Calculations on ZrVAl [P4mm, No. 99] with r²SCAN yield a Re εr at 633 nm wavelength of 0.99 and a dielectric loss factor ε″ at 633 nm wavelength of 26.

Calculations on LaIr3 [R-3m, No. 166] with r²SCAN yield a Re εr at 633 nm wavelength of -7.0 and a dielectric loss factor ε″ at 633 nm wavelength of 33.

With r²SCAN, we obtain for Ti2Ir3Zn2 [C2/m] a Re εr at 633 nm wavelength of 13 and a dielectric loss factor ε″ at 633 nm wavelength of 25.

Calculations on Pd12Cu3Al [P4/mmm, No. 123] with r²SCAN yield a Re εr at 633 nm wavelength of -13 and a dielectric loss factor ε″ at 633 nm wavelength of 18.

With r²SCAN, we obtain for Ca2Pt3Al [R-3m, No. 166] a Re εr at 633 nm wavelength of -9.7 and a dielectric loss factor ε″ at 633 nm wavelength of 20.

Calculations on HfRh6As4 [P-6m2, No. 187] with r²SCAN yield a Re εr at 633 nm wavelength of 12 and a dielectric loss factor ε″ at 633 nm wavelength of 20.

Calculations on La4BiSbS2 [P2/m, No. 10] with r2SCAN+rVV10 yield a Re εr at 633 nm wavelength of 6.3 and a dielectric loss factor ε″ at 633 nm wavelength of 5.4.

Calculations on HfPt2Cu [Pmmn] with r²SCAN yield a Re εr at 633 nm wavelength of 1.7 and a dielectric loss factor ε″ at 633 nm wavelength of 22.